DFT results

β1-AlCu3, +1% uniaxial strain along [111] by CHGNet 0.3.0 (machine-learned potential) → volume 12.4 Å³ per atom
CsRbCd2SbAs (P4mm) by DFT (r2SCAN) → volume 33.4 Å³ per atom